W2Mo5C7 (P-6m2), Si substituting for C (site 2 of 4), 4.76% Si
functional: HSE06
density of states within about 0.4 eV of the Fermi level: 0.160 states/eV per atom

RaCd2P2 (P-3m1)
functional: HSE06
lattice constant a: 4.451 Å
lattice constant c: 7.781 Å
density: 6.378 g/cm³
mean distance to the nearest neighbour: 2.814 Å
shortest distance between two atoms: 2.683 Å